Calculated properties

According to DFT (r2SCAN), CaLaPtSi3 [Fmmm] has a Drude plasma energy ħΩ_p of 1.90 eV, a root mean square (RMS) electron velocity on the Fermi surface of 3.80 ×10⁵ m/s, an interconnect figure of merit ρλ of 56.1 ×10⁻¹⁶ Ω m², an ωp,min of 1.55 eV, a maximum plasma energy ħω_p of 2.27 eV and a ρ0λ along the best axis of 41.3 ×10⁻¹⁶ Ω m². According to DFT (r2SCAN), Y5Co2 [C2/c, No. 15] has an Y–Co nearest-neighbor distance of 2.66 Å. At the r2SCAN+rVV10 level, CrPHS [R3m, No. 160] shows an electron mass m* in the basal (ab) plane of 0.80 m_0. At the DFT (r2SCAN) level, Na3Pt10Si5 [R32, No. 155] (remark: metallic, and in good metals electrons carry most of the heat) shows a Pugh's ratio B/G of 4.32, a longitudinal sound velocity of 4.03 km/s, a shear wave velocity of 1.70 km/s, a Debye sound velocity vD of 1.92 km/s, a θD of 222 K and a minimum lattice thermal conductivity κ_min of 0.63 W/m·K. At the hybrid DFT (HSE06) level, BiTiS3 [Pnma, No. 62] shows a calculated energy band gap of 0.85 eV. At the r2SCAN+U shifted to the HSE06 gap level, SrCrF6 [R-3, No. 148] shows a refractive index in the long-wavelength limit of 1.54, a high-frequency dielectric constant ε∞ of 2.36, a real refractive index (589 nm) of 1.56, an optical birefringence (λ → ∞) of 0.005, a Δn(589 nm) of 0.005 and an Abbe number Vd of 33. At the DFT (r2SCAN) level, Mg14VZn [Amm2, No. 38] shows a Fermi-level DOS projected onto V 3d orbitals (per eV per V atom) of 0.73 and a Fermi-level DOS projected onto Zn 3d orbitals (per eV per Zn atom) of 0.004. According to DFT (r2SCAN), TlBe2F5 [C2/c, No. 15] has a conduction-band effective mass of 0.74 m_0. According to DFT (r2SCAN), Y5RhS4 [I4/mmm, No. 139] has an ε2^inter(0.5 eV) of 61, an ε2^inter(0.75 eV) of 34, an ε2^inter(1 eV) of 17, an ε2^inter(1.25 eV) of 9.7, an ε2^inter(1.5 eV) of 7.6 and an ε2^inter(2 eV) of 5.6. At the DFT (r2SCAN) level, Y3Co2In [P4/mmm, No. 123] shows a volume of 22.0 Å³ per atom. According to DFT (r2SCAN), BiRhTe [P2_1/c, No. 14] has an average interband ε₂ between 800 and 2500 nm of 18. According to DFT (r2SCAN), Co6GeSi [P4/mmm] has a Drude plasma energy ħΩ_p of 5.69 eV, a root mean square (RMS) electron velocity on the Fermi surface of 4.88 ×10⁵ m/s, an interconnect figure of merit ρλ of 9.33 ×10⁻¹⁶ Ω m², an ωp,min of 5.67 eV, a maximum plasma energy ħω_p of 5.72 eV and a ρ0λ along the best axis of 8.89 ×10⁻¹⁶ Ω m². According to DFT (r2SCAN), Ti3Zn3O [Fd-3m, No. 227] has an unscreened free-carrier plasma energy ħω_p of 2.13 eV, a percentage of solar radiation absorbed by an opaque slab of 46 %, a visible transmittance T_vis at a film thickness of 10 nm of 27 % and an average interband ε₂ between 800 and 2500 nm of 36. At the DFT (r2SCAN) level, Sr3GaTi2O9 [P-3m1] shows a Ti quadrupolar coupling constant CQ (absolute value) of 0.635 MHz and a highest NQR transition frequency for Ti of 0.136 MHz. At the DFT (r2SCAN) level, Hf2Fe5SiB2 [P4/mbm, No. 127] shows a formation energy per atom of -0.35 eV/atom. At the DFT (r2SCAN) level, La11Ir4In9 [Cmmm, No. 65] shows a calculated energy band gap of 0.00 eV. At the DFT (r2SCAN) level, Ba2ThPoO6 [R-3, No. 148] shows a formation energy per atom of -2.79 eV/atom. At the hybrid DFT (HSE06) level, K2Au2ThTe4 [C2/m] shows a calculated energy band gap of 0.88 eV. According to DFT (r2SCAN), Rh4Pt5Zn [P4/mmm, No. 123] has a total magnetic moment per atom of 0.00 μB/atom. At the DFT (r2SCAN) level, ScNiAl5 [P4/mmm, No. 123] shows a Ni–Al nearest-neighbor distance of 2.45 Å, a first-neighbor distance r(Al–Al) of 2.64 Å and a Sc–Al nearest-neighbor distance of 2.87 Å. According to DFT (r2SCAN), Sc2Ni [Fd-3m, No. 227] has a volume of 18.3 Å³ per atom. At the r2SCAN+rVV10 level, PbAc3Te2 [Immm, No. 71] shows a number of electrons in occupied 6s states per Pb atom of 1.4, an occupied Pb 6s band centre relative to EF of -8.44 eV, a number of electrons in occupied 6p states per Pb atom of 3.1, an occupied Pb 6p band centre relative to EF of -1.55 eV, a number of electrons in occupied 6d states per Ac atom of 2.1 and a number of electrons in occupied 5f states per Ac atom of 0.3. According to r2SCAN+U, RbU(BO3)2 [R-3, No. 148] has a Bader volume averaged over Rb sites of 26.2 Å³, a Bader volume averaged over U sites of 15.6 Å³, a Bader volume averaged over B sites of 1.8 Å³ and a Bader volume averaged over O sites of 17.2 Å³. According to hybrid DFT (HSE06), Na4Cd3PaO8 [R-3m] has a max abs(m) in O atomic spheres of 0.32 Bohr magnetons.